aqueous [CeF4(H2O)4] (dodecahedral, singlet) was studied in B3LYP-D4/C-PCM with no outer waters, where its O–H bond length of the H with the most positive partial charge equals 0.971 angstrom, its vibrational ZPE equals 265.2 kJ/mol and its coordination number of Ce equals 8.

Within r2SCAN, the tetragonal (P42/nmc) phase of ZrO2 doped with Nd on 18.8% of cation sites, with 4.69% of the O sites vacant for charge compensation (zero pressure, one Zr26Nd6O61 SQS) (remark: not checked against measurements; the tetragonal cell is distorted, and is tetragonal only on average; nearer to cubic than to tetragonal) is found to have a pseudocubic lattice parameter, shortest axis of 5.192 angstrom, an intermediate-length cell edge in the pseudocubic setting of 5.202 angstrom and a longest pseudocubic lattice parameter of 5.216 angstrom.

Within rev-vdW-DF2, CH3C(a) → CH2C(a) + H(a) on the W(110) facet is found to have a breaking C-H bond distance at the TS of 1.57 angstrom, an abs(ν_imag) at the TS, rigid slab of 942 cm-1, a q_ads(TS), net Bader charge of -1.10 e and a ΔZPE‡ (forward) of -0.13 eV.

N replacing O (NO) in cubic yttrium oxide (Ia-3) (charge -1, atom: Y with 1 N at 2.23 Å and 5 O at 2.26 to 2.38 Å, 2.2 Å from the defect) was studied in PBEsol ΔSCF on r²SCAN geometries (remark: such values missed their lab check, which had only other elements), where its ΔE_B(Y 3d) relative to the same site in the perfect lattice equals -0.86 eV and its Y 3d XPS chemical shift vs. the mean of all yttrium sites in the defect-free crystal equals -0.88 eV.

the gas-phase dissociation CoCp(CO)⁺ → Co(CO)⁺ + Cp was studied in ωB97M-V//ωB97X-D3(BJ) (remark: not checked against measurements; unsure, as CCSD(T) disagrees; a ground state's spin is unsure), where its E_diss at 0 K equals 3.24 eV.

the reaction MoCp2* + O* → Mo(cyclo[CCHCHCHCH])(Cp)* + OH* on Mo(321) was studied in r²SCAN+rVV10//rev-vdW-DF2 (remark: this method puts whole depositions too far uphill), where its reaction energy with each species adsorbed separately equals 0.29 eV.

Within r²SCAN ΔSCF, an O atom (bonded to 1 Ti at 1.87 Å and 2 Hf at 2.18 to 2.20 Å; 2.8 Å from the defect's centre; 2.1 Å into the amorphous HfO2 from the electrode's outer plane) at Cl on N's site (in the electrode's outer plane) in a stack of TiN(001)/amorphous HfO2/TiN(001) with an excess of 5.2 O atoms nm⁻² (remark: atoms' shifts narrowly missed their lab check; one small model of the interface; the stack has a lower, rebuilt form; includes a wider rearrangement of the stack; atoms move off their sites) is found to have a XPS binding-energy shift of O 1s from the same atom's defect-free value of 0.51 eV.

the dissociative (e, 2e) ionisation of an isolated Mo(allyl) molecule into a singly charged molybdenum cation and neutral allyl was studied in B2GP-PLYP-D3(BJ)//ωB97X-D3(BJ) (remark: not checked against measurements), where its E_th (thermochemical, 0 K) equals 8.98 eV.

A C atom (in C5CrO5; bonded to O and Cr, and to 2 Ru and Al of the surface; one of 2 alike) of reacted Cr(CO)6 (split into C5CrO5 (on Al and Ru) and CO (on Al and Ru)) on bare RuAl(110) (coverage 1.00 per nm²) was studied in r²SCAN on r²SCAN+rVV10 geometries (remark: other products may be lower), where its Bader effective charge of carbon in the ground state equals 0.17 e, its final-state Bader charge of C, including the core-hole charge equals -0.45 e, its change in adsorbate Bader electron population from the ground state to the core-hole state (overestimates electron transfer) equals 1.04 and its full span of initial-state C 1s XPS shifts within the set of like atoms (highest − lowest) equals 0.31 eV.

Within optB88-vdW//rev-vdW-DF2, the reaction Ta(Cp)* → Ta* + (Cp)* on Al-terminated Al3Ta(110) (remark: this method puts whole depositions too far uphill) is found to have a reaction energy with each species adsorbed separately of 2.02 eV.

Within r²SCAN+rVV10//rev-vdW-DF2, the reaction CHNC(CH3)NC* → CNC(CH3)NC* + H* on Ru(0001) (remark: the same calculation in rev-vdW-DF2 missed its lab check) is found to have an E_TS − E_IS, with the adsorbed reactant as initial state of 0.17 eV.

Within B2GP-PLYP-D3(BJ)//ωB97X-D3(BJ), the dissociation of IrF2Cl into IrFCl and F in the gas phase (remark: not checked against measurements) is found to have a bond strength (BDE, 0 K) of 3.27 eV.